Relaxed structures from a DFT study of these cases:
- atomic S on the Si-terminated tetragonal WSi2(112) surface; 1.2 S atoms/nm²
- subsurface interstitial S under the Si-terminated tetragonal WSi2(112) surface; 1.2 S atoms/nm²
- inward diffusion of S at the Si-terminated tetragonal WSi2(112) surface; 1.2 S atoms/nm²
- outward diffusion of S at the Si-terminated tetragonal WSi2(112) surface; 1.2 S atoms/nm²
- the transition state for diffusion of S into the Si-terminated tetragonal WSi2(112) surface; 1.2 S atoms/nm²

They can include metastable forms, forms that only their symmetry keeps from distorting, and reference structures, such as a clean host or a free molecule. Many lattices were held, and may come from another functional. Learned potentials proposed many of the starting structures, and made any amorphous part.

A slab (1 S, 48 Si and 20 W atoms), relaxed in rev-vdW-DF2 with the first 20 atoms held:
69
Lattice="9.1245 0 0 -4.5622 9.0855 0 0 0 24" pbc="T T F"
Si 2.281 3.577 5.5
Si 6.843 3.577 5.5
Si -2.281 8.12 5.5
Si 2.281 8.12 5.5
Si 0 2.423 6.17
Si 4.562 2.423 6.17
Si 0 6.966 6.17
Si 4.562 6.966 6.17
W 2.281 1.302 6.821
W 6.843 1.302 6.821
W -2.281 5.844 6.821
W 2.281 5.844 6.821
Si 0 0.18 7.473
Si 4.562 0.18 7.473
Si 0 4.723 7.473
Si 4.562 4.723 7.473
Si 2.281 3.569 8.143
Si 6.843 3.569 8.143
Si -2.281 8.111 8.143
Si 2.281 8.111 8.143
W 0 2.439 8.816
W 4.563 2.435 8.818
W -0.001 6.985 8.816
W 4.563 6.984 8.813
Si 2.28 1.3 9.418
Si 6.844 1.301 9.419
Si -2.281 5.844 9.417
Si 2.279 5.845 9.415
Si 0.001 0.157 10.107
Si 4.565 0.156 10.115
Si 0 4.702 10.109
Si 4.564 4.698 10.106
W 2.282 3.569 10.759
W 6.841 3.567 10.761
W -2.28 8.12 10.774
W 2.28 8.119 10.766
Si 4.567 6.991 11.445
Si 0.002 2.449 11.46
Si 4.562 2.435 11.456
Si -0.002 7.002 11.468
Si 2.275 1.296 12.097
Si 6.851 1.29 12.097
Si -2.276 5.844 12.099
Si 2.279 5.835 12.077
W 0.003 4.711 12.723
W 4.565 4.7 12.72
W 0.007 0.155 12.754
W 4.554 0.163 12.782
Si 6.846 3.548 13.342
Si 2.287 3.551 13.365
Si -2.263 8.111 13.401
Si 2.277 8.091 13.37
Si 4.55 6.956 14.106
Si 0.018 2.482 14.222
Si 4.555 2.468 14.25
Si -0.002 6.967 14.25
W 2.304 5.807 14.633
W 2.252 1.293 14.683
W 6.88 1.275 14.654
W -2.285 5.804 14.664
Si 4.539 4.717 15.339
Si 4.811 0.063 15.375
Si -0.013 0.206 15.376
Si -0.026 4.728 15.351
Si 6.712 3.488 15.861
Si 2.096 3.564 15.921
Si -2.675 7.923 15.934
Si 2.395 7.981 15.935
S 3.248 0.381 16.854

A slab (1 S, 48 Si and 20 W atoms), relaxed in rev-vdW-DF2 with the first 20 atoms held:
69
Lattice="9.1245 0 0 -4.5622 9.0855 0 0 0 24" pbc="T T F"
Si 2.281 3.577 5.5
Si 6.843 3.577 5.5
Si -2.281 8.12 5.5
Si 2.281 8.12 5.5
Si 0 2.423 6.17
Si 4.562 2.423 6.17
Si 0 6.966 6.17
Si 4.562 6.966 6.17
W 2.281 1.302 6.821
W 6.843 1.302 6.821
W -2.281 5.844 6.821
W 2.281 5.844 6.821
Si 0 0.18 7.473
Si 4.562 0.18 7.473
Si 0 4.723 7.473
Si 4.562 4.723 7.473
Si 2.281 3.569 8.143
Si 6.843 3.569 8.143
Si -2.281 8.111 8.143
Si 2.281 8.111 8.143
W 0 2.439 8.813
W 4.563 2.439 8.813
W -0.001 6.982 8.813
W 4.562 6.981 8.812
Si 2.281 1.303 9.42
Si 6.843 1.301 9.419
Si -2.282 5.845 9.419
Si 2.281 5.845 9.419
Si 0.003 0.157 10.109
Si 4.566 0.157 10.109
Si 0 4.701 10.111
Si 4.562 4.702 10.107
W 2.278 3.573 10.763
W 6.845 3.571 10.763
W -2.277 8.115 10.76
W 2.28 8.114 10.762
Si -0.004 2.449 11.464
Si 4.56 2.452 11.463
Si 0.002 6.99 11.46
Si 4.564 6.993 11.461
Si 2.282 1.298 12.099
Si 6.845 1.299 12.092
Si -2.283 5.838 12.094
Si 2.285 5.842 12.098
W -0.005 0.166 12.734
W 4.565 0.168 12.74
W 0 4.704 12.749
W 4.572 4.709 12.726
Si -2.276 8.103 13.343
Si 2.277 3.549 13.352
Si 6.83 3.546 13.356
Si 2.297 8.114 13.358
Si 4.586 2.471 14.232
Si -0.014 7.01 14.215
Si 4.555 7.012 14.236
Si 0.019 2.457 14.252
W 2.282 1.261 14.66
W 6.84 1.272 14.714
W -2.276 5.822 14.656
W 2.302 5.799 14.655
Si -0.03 0.175 15.357
Si 4.521 0.182 15.356
Si 4.623 4.746 15.354
Si 0.098 4.765 15.361
Si 2.607 3.459 15.856
Si 7.232 3.581 15.87
Si -2.492 8.016 15.856
Si 2.029 7.973 15.859
S 6.706 2.122 17.219

A slab (1 S, 48 Si and 20 W atoms), relaxed in rev-vdW-DF2 with the first 20 atoms held:
69
Lattice="9.1245 0 0 -4.5622 9.0855 0 0 0 24" pbc="T T F"
Si 2.281 3.577 5.5
Si 6.843 3.577 5.5
Si -2.281 8.12 5.5
Si 2.281 8.12 5.5
Si 0 2.423 6.17
Si 4.562 2.423 6.17
Si 0 6.966 6.17
Si 4.562 6.966 6.17
W 2.281 1.302 6.821
W 6.843 1.302 6.821
W -2.281 5.844 6.821
W 2.281 5.844 6.821
Si 0 0.18 7.473
Si 4.562 0.18 7.473
Si 0 4.723 7.473
Si 4.562 4.723 7.473
Si 2.281 3.569 8.143
Si 6.843 3.569 8.143
Si -2.281 8.111 8.143
Si 2.281 8.111 8.143
W 0.001 2.438 8.814
W 4.562 2.439 8.812
W -0.001 6.982 8.814
W 4.562 6.982 8.815
Si 2.281 1.302 9.419
Si 6.843 1.302 9.419
Si -2.282 5.844 9.419
Si 2.28 5.846 9.42
Si 0.002 0.158 10.11
Si 4.565 0.159 10.108
Si 0 4.7 10.109
Si 4.563 4.699 10.109
W 2.278 3.572 10.761
W 6.842 3.571 10.763
W -2.281 8.114 10.764
W 2.283 8.116 10.764
Si 0 2.448 11.462
Si 4.564 2.45 11.46
Si 0.002 6.995 11.463
Si 4.566 6.993 11.463
Si 2.282 1.295 12.094
Si 6.844 1.299 12.099
Si -2.283 5.841 12.092
Si 2.283 5.84 12.099
W 0.008 0.16 12.747
W 4.559 0.169 12.731
W -0.006 4.713 12.735
W 4.565 4.708 12.74
Si 2.277 3.561 13.342
Si 6.851 3.573 13.356
Si -2.265 8.089 13.355
Si 2.284 8.091 13.35
Si -0.017 2.474 14.238
Si 4.539 2.466 14.217
Si -0.02 7.012 14.242
Si 4.55 7.003 14.242
W 2.291 1.279 14.658
W 6.836 1.253 14.657
W -2.268 5.811 14.717
W 2.287 5.804 14.662
Si -0.09 0.226 15.36
Si 4.506 0.204 15.357
Si -0.026 4.72 15.351
Si 4.519 4.742 15.363
Si 6.553 3.423 15.853
Si 2.06 3.469 15.857
Si 1.949 8 15.852
Si -2.669 8.125 15.87
S -2.243 6.649 17.233

A slab (1 S, 48 Si and 20 W atoms), relaxed in rev-vdW-DF2 with the first 20 atoms held:
69
Lattice="9.1245 0 0 -4.5622 9.0855 0 0 0 24" pbc="T T F"
Si 2.281 3.577 5.5
Si 6.843 3.577 5.5
Si -2.281 8.12 5.5
Si 2.281 8.12 5.5
Si 0 2.423 6.17
Si 4.562 2.423 6.17
Si 0 6.966 6.17
Si 4.562 6.966 6.17
W 2.281 1.302 6.821
W 6.843 1.302 6.821
W -2.281 5.844 6.821
W 2.281 5.844 6.821
Si 0 0.18 7.473
Si 4.562 0.18 7.473
Si 0 4.723 7.473
Si 4.562 4.723 7.473
Si 2.281 3.569 8.143
Si 6.843 3.569 8.143
Si -2.281 8.111 8.143
Si 2.281 8.111 8.143
W 0.001 2.434 8.829
W 4.563 2.442 8.811
W -0.002 6.984 8.824
W 4.564 6.985 8.819
Si 2.282 1.303 9.422
Si 6.835 1.291 9.368
Si 2.279 5.843 9.416
Si -2.281 5.853 9.419
Si 0.012 0.148 10.134
Si 4.559 0.152 10.103
Si 0 4.701 10.115
Si 4.559 4.715 10.116
W 6.846 3.559 10.746
W 2.273 3.577 10.756
W -2.281 8.124 10.789
W 2.29 8.101 10.769
Si 4.524 2.461 11.422
Si 0.03 2.445 11.494
Si 0.031 6.985 11.488
Si 4.549 7.009 11.485
Si 6.948 1.239 11.865
Si 2.3 1.292 12.12
Si -2.279 5.87 12.083
Si 2.281 5.865 12.136
W 4.575 0.138 12.716
W 4.537 4.739 12.727
W -0.005 4.663 12.758
W 0.004 0.165 12.862
Si 2.237 3.528 13.322
Si 6.829 3.689 13.255
Si -2.222 8.07 13.427
Si 2.316 8.151 13.649
S 5.936 1.748 13.963
Si 0.056 7.01 14.248
Si 4.617 6.958 14.181
Si 0.021 2.342 14.385
Si 4.205 2.916 14.594
W 2.38 1.257 14.659
W -2.209 5.733 14.684
W 2.313 5.741 14.699
Si 0.052 4.798 15.381
Si 4.576 0.072 15.526
W 7.239 0.912 15.602
Si 4.651 4.934 15.571
Si -4.208 9.058 15.602
Si 1.969 3.387 15.976
Si 7.278 3.373 16.04
Si -2.096 7.911 15.998
Si 2.274 7.691 16.205

A slab (1 S, 48 Si and 20 W atoms), relaxed in rev-vdW-DF2 with the first 20 atoms held:
69
Lattice="9.1245 0 0 -4.5622 9.0855 0 0 0 24" pbc="T T F"
Si 2.281 3.577 5.5
Si 6.843 3.577 5.5
Si -2.281 8.12 5.5
Si 2.281 8.12 5.5
Si 0 2.423 6.17
Si 4.562 2.423 6.17
Si 0 6.966 6.17
Si 4.562 6.966 6.17
W 2.281 1.302 6.821
W 6.843 1.302 6.821
W -2.281 5.844 6.821
W 2.281 5.844 6.821
Si 0 0.18 7.473
Si 4.562 0.18 7.473
Si 0 4.723 7.473
Si 4.562 4.723 7.473
Si 2.281 3.569 8.143
Si 6.843 3.569 8.143
Si -2.281 8.111 8.143
Si 2.281 8.111 8.143
W -0.003 2.444 8.835
W 4.565 2.444 8.835
W 0 6.983 8.84
W 4.562 6.984 8.84
Si 2.281 1.305 9.312
Si 6.842 1.303 9.432
Si -2.282 5.825 9.405
Si 2.28 5.853 9.434
Si -0.023 0.16 10.103
Si 4.586 0.161 10.103
Si 0.01 4.692 10.129
Si 4.555 4.693 10.131
W -2.282 8.099 10.749
W 2.281 3.585 10.819
W 6.844 3.558 10.778
W 2.281 8.121 10.811
Si -0.019 2.466 11.531
Si 4.579 2.467 11.533
Si 0.011 6.968 11.493
Si 4.55 6.97 11.494
Si 2.28 1.316 11.72
Si -2.28 5.714 12.064
Si 6.844 1.321 12.154
Si 2.283 5.848 12.157
W 0.034 0.141 12.72
W 4.53 0.136 12.717
W 0.019 4.687 12.797
W 4.545 4.689 12.8
Si -2.277 7.776 13.186
Si 6.846 3.588 13.442
Si 2.281 8.172 13.405
Si 2.284 3.639 13.62
S 2.282 0.734 13.799
Si -0.006 7.161 14.371
Si 4.569 7.167 14.37
Si 0.032 2.608 14.615
Si 4.527 2.618 14.638
W 6.842 1.37 14.712
W -2.28 5.931 14.74
W 2.284 5.938 14.733
Si -0.032 4.901 15.415
Si 4.6 4.912 15.42
Si -0.029 0.312 15.539
Si 4.596 0.309 15.534
W 2.285 1.57 15.827
Si 6.838 3.568 16.01
Si 2.283 8.173 15.961
Si -2.272 8.085 16.23
Si 2.281 3.985 16.337

A slab (1 S, 48 Si and 20 W atoms), relaxed in rev-vdW-DF2 with the first 20 atoms held:
69
Lattice="9.1245 0 0 -4.5622 9.0855 0 0 0 24" pbc="T T F"
Si 2.281 3.577 5.5
Si 6.843 3.577 5.5
Si -2.281 8.12 5.5
Si 2.281 8.12 5.5
Si 0 2.423 6.17
Si 4.562 2.423 6.17
Si 0 6.966 6.17
Si 4.562 6.966 6.17
W 2.281 1.302 6.821
W 6.843 1.302 6.821
W -2.281 5.844 6.821
W 2.281 5.844 6.821
Si 0 0.18 7.473
Si 4.562 0.18 7.473
Si 0 4.723 7.473
Si 4.562 4.723 7.473
Si 2.281 3.569 8.143
Si 6.843 3.569 8.143
Si -2.281 8.111 8.143
Si 2.281 8.111 8.143
W 0 2.438 8.81
W 4.562 2.439 8.826
W 0 6.986 8.829
W 4.562 6.983 8.822
Si 2.284 1.3 9.415
Si 6.84 1.3 9.415
Si -2.282 5.847 9.421
Si 2.28 5.848 9.421
Si 0.001 0.143 10.11
Si 4.564 0.15 10.112
Si 0.001 4.709 10.112
Si 4.563 4.701 10.108
W 2.28 3.575 10.775
W 6.847 3.574 10.775
W -2.295 8.117 10.781
W 2.297 8.117 10.782
Si 0 2.436 11.354
Si 4.563 2.443 11.449
Si -0.001 6.985 11.474
Si 4.562 6.985 11.457
Si 2.308 1.301 12.086
Si 6.82 1.301 12.09
Si -2.264 5.842 12.101
Si 2.265 5.841 12.102
W 4.562 0.153 12.74
W 0.001 4.668 12.748
W 4.563 4.707 12.738
W 0.002 0.204 12.805
Si 2.347 3.581 13.386
Si 6.78 3.581 13.388
Si -2.28 8.102 13.398
Si 2.28 8.103 13.395
S 0.005 2.418 13.996
Si 4.564 2.433 14.226
Si 4.563 6.971 14.197
Si 0 7.051 14.241
W 2.241 1.304 14.632
W 6.887 1.303 14.637
W -2.263 5.803 14.67
W 2.261 5.804 14.676
Si 4.56 0.194 15.382
Si -0.001 4.849 15.397
Si 4.564 4.751 15.353
Si 0.003 0.041 15.503
Si -2.251 8.02 15.968
Si 2.252 8.024 15.957
Si 2.503 3.498 16.062
Si 6.643 3.504 16.069
Si -0.019 2.426 16.371

A slab (1 S, 48 Si and 20 W atoms), relaxed in rev-vdW-DF2 with the first 20 atoms held:
69
Lattice="9.1245 0 0 -4.5622 9.0855 0 0 0 24" pbc="T T F"
Si 2.281 3.577 5.5
Si 6.843 3.577 5.5
Si -2.281 8.12 5.5
Si 2.281 8.12 5.5
Si 0 2.423 6.17
Si 4.562 2.423 6.17
Si 0 6.966 6.17
Si 4.562 6.966 6.17
W 2.281 1.302 6.821
W 6.843 1.302 6.821
W -2.281 5.844 6.821
W 2.281 5.844 6.821
Si 0 0.18 7.473
Si 4.562 0.18 7.473
Si 0 4.723 7.473
Si 4.562 4.723 7.473
Si 2.281 3.569 8.143
Si 6.843 3.569 8.143
Si -2.281 8.111 8.143
Si 2.281 8.111 8.143
W 0.007 6.98 8.813
W 4.562 6.989 8.837
W 0.006 2.434 8.855
W 4.547 2.447 8.856
Si 6.85 1.275 9.447
Si -2.327 5.858 9.375
Si 2.341 5.867 9.449
Si 2.278 1.309 9.454
Si 0.221 4.685 9.848
Si 0.007 0.163 10.15
Si 4.553 0.175 10.111
Si 4.56 4.685 10.162
W 6.774 3.458 10.757
W -2.309 8.124 10.79
W 2.307 8.095 10.802
W 2.283 3.561 10.892
Si 0.06 7.131 11.424
Si 4.484 6.974 11.463
Si 0.038 2.406 11.58
Si 4.609 2.4 11.55
S -0.84 4.983 11.688
Si 2.329 1.24 12.172
Si 6.881 1.261 12.171
Si 2.295 5.788 12.24
Si -2.567 6.091 12.275
W 0.049 0.107 12.795
W 4.616 0.113 12.798
W 4.633 4.653 12.819
Si 2.565 3.402 13.484
Si 6.946 3.486 13.492
W 0.387 4.537 13.484
Si 2.353 8.045 13.456
Si -2.195 8.117 13.495
Si 0.018 2.222 14.294
Si 0.088 6.978 14.316
Si 4.65 6.974 14.364
Si 4.656 2.424 14.482
W 2.39 1.18 14.781
W 6.905 1.168 14.764
W -2.188 5.759 14.778
W 2.434 5.795 14.849
Si 4.619 0.106 15.434
Si 0.05 0.082 15.471
Si 4.645 4.717 15.518
Si 1.698 3.442 15.856
Si 6.725 3.389 15.983
Si -2.324 7.971 16.031
Si 2.164 7.981 16.01
Si -0.02 5.004 16.06

A slab (1 S, 48 Si and 20 W atoms), relaxed in rev-vdW-DF2 with the first 20 atoms held:
69
Lattice="9.1245 0 0 -4.5622 9.0855 0 0 0 24" pbc="T T F"
Si 2.281 3.577 5.5
Si 6.843 3.577 5.5
Si -2.281 8.12 5.5
Si 2.281 8.12 5.5
Si 0 2.423 6.17
Si 4.562 2.423 6.17
Si 0 6.966 6.17
Si 4.562 6.966 6.17
W 2.281 1.302 6.821
W 6.843 1.302 6.821
W -2.281 5.844 6.821
W 2.281 5.844 6.821
Si 0 0.18 7.473
Si 4.562 0.18 7.473
Si 0 4.723 7.473
Si 4.562 4.723 7.473
Si 2.281 3.569 8.143
Si 6.843 3.569 8.143
Si -2.281 8.111 8.143
Si 2.281 8.111 8.143
W 4.56 2.431 8.825
W 0.008 6.981 8.837
W 4.561 6.962 8.792
W 0 2.429 8.888
Si -2.273 5.841 9.449
Si 2.244 5.822 9.421
Si 2.29 1.32 9.471
Si 6.81 1.335 9.477
Si 9.035 0.152 9.88
Si 4.572 0.194 10.147
Si 4.595 4.59 10.059
Si -0.01 4.716 10.182
W -2.15 8.131 10.723
W 2.27 3.598 10.826
W 6.844 3.589 10.82
W 2.21 8.117 10.757
Si 4.279 6.62 11.246
Si 4.569 2.472 11.548
Si -0.003 7.036 11.528
Si -0.008 2.507 11.648
S -4.152 8.485 11.841
Si 6.884 1.336 12.236
Si -2.313 5.914 12.164
Si 2.212 5.903 12.228
Si 2.292 1.403 12.25
W 4.544 4.716 12.749
W -0.029 4.801 12.834
W 4.546 0.228 12.854
Si 6.823 3.645 13.447
Si 2.362 8.215 13.438
Si 2.262 3.647 13.467
W -0.03 0.606 13.619
Si -2.271 8.22 13.576
Si 4.55 2.554 14.343
Si -0.002 7.132 14.266
Si -0.009 2.813 14.691
W -2.317 5.939 14.755
W 2.275 5.922 14.766
Si 4.545 7.277 14.756
W 2.299 1.406 14.875
W 6.799 1.403 14.878
Si 4.548 4.846 15.353
Si 4.541 0.287 15.524
Si -0.024 4.991 15.516
Si 2.356 3.636 16.024
Si 6.749 3.656 16.005
Si 2.193 8.128 15.959
Si -2.204 8.12 16.093
Si -0.006 0.28 16.194

A slab (1 S, 48 Si and 20 W atoms), relaxed in rev-vdW-DF2 with the first 20 atoms held:
69
Lattice="9.1245 0 0 -4.5622 9.0855 0 0 0 24" pbc="T T F"
Si 2.281 3.577 5.5
Si 6.843 3.577 5.5
Si -2.281 8.12 5.5
Si 2.281 8.12 5.5
Si 0 2.423 6.17
Si 4.562 2.423 6.17
Si 0 6.966 6.17
Si 4.562 6.966 6.17
W 2.281 1.302 6.821
W 6.843 1.302 6.821
W -2.281 5.844 6.821
W 2.281 5.844 6.821
Si 0 0.18 7.473
Si 4.562 0.18 7.473
Si 0 4.723 7.473
Si 4.562 4.723 7.473
Si 2.281 3.569 8.143
Si 6.843 3.569 8.143
Si -2.281 8.111 8.143
Si 2.281 8.111 8.143
W -0.001 6.982 8.834
W 4.565 6.978 8.811
W 4.567 2.436 8.85
W -0.012 2.452 8.867
Si -2.232 5.861 9.449
Si 2.241 5.854 9.386
Si 2.289 1.282 9.451
Si 6.84 1.314 9.456
Si 4.751 4.684 9.867
Si -0.01 0.18 10.105
Si 4.567 0.155 10.138
Si -0.009 4.688 10.165
W 2.244 3.478 10.777
W -2.258 8.088 10.805
W 2.248 8.124 10.777
W 6.831 3.564 10.915
Si -0.08 6.964 11.449
Si 4.598 7.133 11.391
Si 0.047 2.41 11.548
Si 4.599 2.387 11.544
S 3.786 4.975 11.779
Si 2.314 1.247 12.169
Si 6.909 1.238 12.176
Si 2.015 6.073 12.24
Si -2.29 5.791 12.268
W 0.049 0.091 12.767
W 4.618 0.097 12.775
W 0.05 4.69 12.79
Si 2.129 3.436 13.448
Si 7.191 3.375 13.508
Si -2.201 8.058 13.47
Si 2.371 8.109 13.477
W 4.981 4.542 13.625
Si 4.68 2.167 14.175
Si 0.1 6.978 14.327
Si 4.654 7.002 14.264
W 2.366 1.195 14.749
W 6.968 1.172 14.804
Si 0.11 2.503 14.842
W 2.384 5.779 14.753
W -2.113 5.813 14.876
Si 0.102 0.092 15.397
Si 4.632 0.065 15.45
Si 0.142 4.786 15.551
Si 3.157 3.473 15.695
Si 6.31 3.462 15.896
Si -2.301 8.036 16.043
Si 2.29 7.971 16.024
Si 4.666 5.278 16.28

A slab (1 S, 48 Si and 20 W atoms), relaxed in rev-vdW-DF2 with the first 20 atoms held:
69
Lattice="9.1245 0 0 -4.5622 9.0855 0 0 0 24" pbc="T T F"
Si 2.281 3.577 5.5
Si 6.843 3.577 5.5
Si -2.281 8.12 5.5
Si 2.281 8.12 5.5
Si 0 2.423 6.17
Si 4.562 2.423 6.17
Si 0 6.966 6.17
Si 4.562 6.966 6.17
W 2.281 1.302 6.821
W 6.843 1.302 6.821
W -2.281 5.844 6.821
W 2.281 5.844 6.821
Si 0 0.18 7.473
Si 4.562 0.18 7.473
Si 0 4.723 7.473
Si 4.562 4.723 7.473
Si 2.281 3.569 8.143
Si 6.843 3.569 8.143
Si -2.281 8.111 8.143
Si 2.281 8.111 8.143
W 0 2.438 8.827
W 4.563 2.44 8.829
W -0.005 6.984 8.826
W 4.569 6.985 8.828
Si 2.281 1.304 9.412
Si 6.843 1.299 9.419
Si -2.283 5.845 9.412
Si 2.282 5.849 9.416
Si -0.002 0.154 10.104
Si 4.565 0.158 10.104
Si 0.003 4.693 10.118
Si 4.56 4.697 10.111
W 2.273 3.585 10.771
W 6.851 3.564 10.778
W -2.282 8.122 10.809
W 2.284 8.126 10.782
Si 0.011 6.98 11.418
Si -0.013 2.443 11.459
Si 4.572 2.455 11.468
Si 4.549 6.983 11.452
Si 6.841 1.292 12.11
Si 2.284 1.364 12.054
Si -2.296 5.796 12.053
Si 2.298 5.843 12.103
W 4.53 0.124 12.747
W 4.563 4.703 12.739
W 0.034 0.141 12.761
W -0.001 4.715 12.774
Si 2.277 3.564 13.378
Si 6.838 3.563 13.393
Si 2.298 8.106 13.4
S -2.273 8.152 13.357
Si 0.074 6.969 14.061
Si 0.002 2.448 14.236
Si 4.561 2.492 14.262
Si 4.533 6.991 14.291
W 2.283 1.233 14.618
W -2.279 5.861 14.612
W 6.821 1.251 14.674
W 2.294 5.802 14.667
Si -0.016 0.194 15.387
Si 4.544 0.185 15.36
Si -0.013 4.7 15.438
Si 4.6 4.719 15.363
Si 2.38 3.471 15.914
Si 6.885 3.51 15.936
Si 2.402 8.025 16.029
Si -2.544 8.053 16.145
Si -0.285 6.942 16.549

A slab (1 S, 48 Si and 20 W atoms), relaxed in rev-vdW-DF2 with the first 20 atoms held:
69
Lattice="9.1245 0 0 -4.5622 9.0855 0 0 0 24" pbc="T T F"
Si 2.281 3.577 5.5
Si 6.843 3.577 5.5
Si -2.281 8.12 5.5
Si 2.281 8.12 5.5
Si 0 2.423 6.17
Si 4.562 2.423 6.17
Si 0 6.966 6.17
Si 4.562 6.966 6.17
W 2.281 1.302 6.821
W 6.843 1.302 6.821
W -2.281 5.844 6.821
W 2.281 5.844 6.821
Si 0 0.18 7.473
Si 4.562 0.18 7.473
Si 0 4.723 7.473
Si 4.562 4.723 7.473
Si 2.281 3.569 8.143
Si 6.843 3.569 8.143
Si -2.281 8.111 8.143
Si 2.281 8.111 8.143
W 0 2.436 8.821
W 4.562 2.437 8.823
W 0 6.986 8.818
W 4.562 6.986 8.82
Si 2.279 1.3 9.418
Si 6.845 1.3 9.419
Si -2.282 5.847 9.417
Si 2.281 5.847 9.417
Si 0.001 0.153 10.115
Si 4.563 0.156 10.115
Si 0.001 4.698 10.111
Si 4.563 4.703 10.102
W 2.277 3.565 10.76
W 6.848 3.565 10.76
W -2.27 8.121 10.779
W 2.27 8.121 10.78
Si 4.562 2.45 11.436
Si 0 6.99 11.441
Si 0 2.427 11.452
Si 4.561 7.01 11.462
Si 2.278 1.292 12.105
Si 6.849 1.291 12.107
Si -2.284 5.842 12.086
Si 2.286 5.841 12.087
W 0.001 4.701 12.729
W 4.563 4.73 12.704
W 0.001 0.155 12.776
W 4.565 0.156 12.82
Si 2.271 3.557 13.351
Si 6.856 3.557 13.354
Si -2.291 8.091 13.389
Si 2.295 8.091 13.389
Si 4.562 2.604 14.086
Si -0.001 6.892 14.086
Si 4.563 6.992 14.249
Si -0.003 2.465 14.275
W -2.288 5.797 14.647
W 2.317 1.278 14.652
W 6.813 1.274 14.658
W 2.292 5.794 14.651
Si 0.004 0.179 15.405
S 4.561 0.565 15.38
Si -0.013 4.715 15.369
Si 4.556 4.724 15.356
Si 2.196 3.508 15.892
Si 6.802 3.514 15.896
Si 2.168 7.95 15.96
Si -2.196 7.956 15.958
Si -0.026 8.494 17.245

A slab (1 S, 48 Si and 20 W atoms), relaxed in rev-vdW-DF2 with the first 20 atoms held:
69
Lattice="9.1245 0 0 -4.5622 9.0855 0 0 0 24" pbc="T T F"
Si 2.281 3.577 5.5
Si 6.843 3.577 5.5
Si -2.281 8.12 5.5
Si 2.281 8.12 5.5
Si 0 2.423 6.17
Si 4.562 2.423 6.17
Si 0 6.966 6.17
Si 4.562 6.966 6.17
W 2.281 1.302 6.821
W 6.843 1.302 6.821
W -2.281 5.844 6.821
W 2.281 5.844 6.821
Si 0 0.18 7.473
Si 4.562 0.18 7.473
Si 0 4.723 7.473
Si 4.562 4.723 7.473
Si 2.281 3.569 8.143
Si 6.843 3.569 8.143
Si -2.281 8.111 8.143
Si 2.281 8.111 8.143
W -0.005 2.443 8.808
W 4.565 2.439 8.84
W -0.004 6.984 8.833
W 4.566 6.978 8.819
Si 2.287 1.304 9.415
Si 6.84 1.298 9.393
Si -2.282 5.844 9.42
Si 2.278 5.844 9.417
Si 0.011 0.143 10.083
Si 4.566 0.154 10.14
Si -0.003 4.708 10.117
Si 4.557 4.698 10.119
W 2.278 3.571 10.761
W 6.845 3.556 10.802
W -2.272 8.121 10.781
W 2.284 8.102 10.776
Si 0.021 2.441 11.398
Si 4.555 2.455 11.487
Si 0.009 7.015 11.483
Si 4.548 6.979 11.453
Si 6.891 1.255 11.936
Si 2.306 1.292 12.092
Si -2.311 5.853 12.074
Si 2.267 5.855 12.12
W 0.018 0.158 12.688
W 4.498 4.705 12.747
W -0.028 4.68 12.759
W 4.641 0.199 12.865
Si 2.193 3.556 13.352
Si 6.79 3.656 13.394
Si -2.253 8.088 13.392
Si 2.332 8.11 13.502
Si 0.074 2.382 13.991
Si -0.003 6.969 14.171
Si 4.528 6.965 14.208
Si 4.273 2.681 14.339
S 6.219 1.659 14.485
W 2.279 1.256 14.624
W -2.309 5.83 14.613
W 2.215 5.76 14.685
W 8.499 0.298 15.314
Si -0.079 4.69 15.43
Si 4.628 4.806 15.483
Si -0.234 9.011 15.595
Si -3.046 8.155 15.872
Si 2.393 3.537 15.999
Si 2.146 7.879 16.093
Si 0.281 2.36 16.449
Si -1.052 6.917 16.645

A slab (1 S, 48 Si and 20 W atoms), relaxed in rev-vdW-DF2 with the first 20 atoms held:
69
Lattice="9.1245 0 0 -4.5622 9.0855 0 0 0 24" pbc="T T F"
Si 2.281 3.577 5.5
Si 6.843 3.577 5.5
Si -2.281 8.12 5.5
Si 2.281 8.12 5.5
Si 0 2.423 6.17
Si 4.562 2.423 6.17
Si 0 6.966 6.17
Si 4.562 6.966 6.17
W 2.281 1.302 6.821
W 6.843 1.302 6.821
W -2.281 5.844 6.821
W 2.281 5.844 6.821
Si 0 0.18 7.473
Si 4.562 0.18 7.473
Si 0 4.723 7.473
Si 4.562 4.723 7.473
Si 2.281 3.569 8.143
Si 6.843 3.569 8.143
Si -2.281 8.111 8.143
Si 2.281 8.111 8.143
W -0.003 2.434 8.828
W 4.565 2.44 8.821
W -0.003 6.985 8.829
W 4.565 6.982 8.822
Si 2.282 1.304 9.419
Si 6.836 1.29 9.378
Si -2.281 5.848 9.413
Si 2.279 5.843 9.418
Si 0.011 0.143 10.129
Si 4.564 0.152 10.111
Si -0.003 4.703 10.116
Si 4.558 4.71 10.119
W 2.271 3.574 10.757
W 6.845 3.557 10.761
W -2.278 8.126 10.784
W 2.292 8.097 10.788
Si 4.527 2.463 11.441
Si 0.026 2.438 11.458
Si 0.03 6.994 11.493
Si 4.546 6.994 11.472
Si 6.928 1.245 11.891
Si 2.313 1.282 12.109
Si 2.269 5.847 12.148
Si -2.278 5.871 12.056
W 4.601 0.162 12.748
W 4.533 4.736 12.736
W -0.016 0.16 12.847
W -0.011 4.645 12.756
Si 2.249 3.502 13.317
Si 6.82 3.711 13.278
Si -2.232 8.058 13.408
Si 2.314 8.117 13.613
S 5.916 1.84 14.062
Si 4.552 6.922 14.137
Si 0.03 2.33 14.224
Si 0.05 6.999 14.241
W 2.383 1.22 14.635
W -2.262 5.82 14.614
W 2.266 5.673 14.724
Si 4.142 2.948 14.754
Si -0.095 4.811 15.386
Si 4.596 0.067 15.519
Si -4.181 8.98 15.515
W 7.271 0.837 15.587
Si 4.683 4.965 15.624
Si -2.013 7.921 15.99
Si 1.75 3.289 16.07
Si 2.329 7.63 16.187
Si -0.573 2.665 16.638
